First-principles data

## Se on Si's site near the interface of pseudomorphic Si0.75Ge0.25 on Si(001), Si side of interface 1, 2.0 Å in, site bound to 4 Si
DFT-HSE06 results
remark: one site in one model
total spin magnetic moment (q = +1): 1 Bohr magnetons
shortest bond distance from the Se atom, to a neighbouring Si, charge state +1: 2.508 Å
IAO atomic charge of Se for the defect in charge state +1: 0.00 e
highest Hirshfeld atomic spin density, on Si, q = +1: 0.13 Bohr magnetons

## Ga-on-Si substitutional defect near the amorphous SiO2/amorphous InGaZnO4 heterointerface, at a depth of 1.0 Å in amorphous SiO2 from interface 2, 4-fold coordinated by O
DFT-HSE06 results
remark: one site in one model
total spin magnetic moment (q = -1): 0.00 Bohr magnetons
shortest bond distance from the Ga atom, to a neighbouring O, charge state -1: 1.814 Å
IAO atomic charge of Ga for the defect in charge state -1: 1.19 e

## a Si vacancy near the interface of SiO2 on relaxed Si0.25Ge0.75(001), 8.0 Å into the Si0.25Ge0.75 from interface 1, at a site bonded to 3 Ge + 1 Si
DFT-HSE06 results
remark: one site in one model
total spin magnetic moment (q = -4): 0.00 Bohr magnetons
shortest Ge···Ge separation across the vacancy, charge state -4: 3.04 Å

## Cu_Ga-H complex near the a-HfO2/a-InGaZnO4 interface, 3.1 Å into the a-InGaZnO4 from interface 1
DFT-HSE06 results
remark: one site in one model
total spin magnetic moment (q = +1): 0.00 Bohr magnetons

## silicon dangling bond with three silicon neighbors after oxygen addition, close to the interface of HfO2 with Si(001), interface 2 (lower Si(001) face in contact with HfO2), 0.7 Å into the Si
DFT-HSE06 results
remark: one site in one model; the passivant also bonds to other atoms
total spin magnetic moment (q = -1): 0.00 Bohr magnetons
shortest bond distance from the O atom, to a neighbouring Si, charge state -1: 1.629 Å
IAO atomic charge of O for the defect in charge state -1: -0.84 e

## gallium vacancy near the interface of SiO2 with the two polar faces of GaN, interface 2: N-polar GaN(000-1) against SiO2, site 3.9 Å into GaN with 4 N neighbours
DFT-HSE06 results
remark: one site in one model
total spin magnetic moment (q = -3): 0.00 Bohr magnetons
shortest N···N separation across the vacancy, charge state -3: 3.46 Å

## Ga vacancy near the pseudomorphic Al0.5Ga0.5N/GaN(0001) interface, Al0.5Ga0.5N side, 1.6 Å from interface 1, adjacent GaN (0001) with Ga polarity, 4 N bonded site
DFT-HSE06 results
remark: one site in one model; a broken-symmetry spin state
total spin magnetic moment (q = +1): 0.00 Bohr magnetons
shortest N···N separation across the vacancy, charge state +1: 3.54 Å
highest Hirshfeld atomic spin density, on N, q = +1: -0.75 Bohr magnetons

## P substitutional at the Cl site of freestanding single-layer BiOCl
DFT-HSE06 results
remark: the same atoms are lower as another defect; such sites, shapes and spins missed their lab check
net spin polarization N_↑ − N_↓ in the +2 charge state: 0.0 Bohr magnetons
d(P–O) to the nearest neighbour at q = +2: 1.62 Å
Bader charge on P (q = +2): 1.36 e
net spin polarization N_↑ − N_↓ in the 0 charge state: 0.0 Bohr magnetons
d(P–O) to the nearest neighbour at q = 0: 1.77 Å
Bader charge on P (q = 0): -0.01 e

## SiO2/Si0.75Ge0.25(001) interface with the Si0.75Ge0.25 strained to Si, Si dangling bond (backed by two Si and one Ge, a model of the Pb1 centre) with added F near the interface, 1.0 Å from interface 1 on the Si0.75Ge0.25 side
DFT-HSE06 results
remark: one site in one model
total spin magnetic moment (q = 0): 0.00 Bohr magnetons
shortest bond distance from the F atom, to a neighbouring Si, charge state 0: 1.611 Å
IAO atomic charge of F for the defect in charge state 0: -0.54 e

## S_Si–H complex near the Si(001)/SiO2 interface, distance from interface 1 into the Si: 4.0 Å
DFT-HSE06 results
remark: one site in one model
total spin magnetic moment (q = +1): 0.00 Bohr magnetons

## N vacancy near the interface of a SiO2 layer on the polar faces of Al0.25Ga0.75N, 3.9 Å into the Al0.25Ga0.75N from interface 1, the metal face, (0001), of Al0.25Ga0.75N against SiO2, at a site bonded to 2 Al + 2 Ga
DFT-HSE06 results
remark: one site in one model
total spin magnetic moment (q = +1): 0.00 Bohr magnetons
shortest Ga···Ga separation across the vacancy, charge state +1: 3.05 Å

## O vacancy plus H close to the interface between monoclinic-phase HfO2(001) and amorphous SiO2, distance to interface 1 = 0.2 Å, in m-HfO2
DFT-HSE06 results
remark: one site in one model; the passivant doesn't stay bonded at the defect; its depth differs with its charge
total spin magnetic moment (q = +3): 0.00 Bohr magnetons
shortest bond distance from the H atom, to a neighbouring O, charge state +3: 0.965 Å
IAO atomic charge of H for the defect in charge state +3: 0.44 e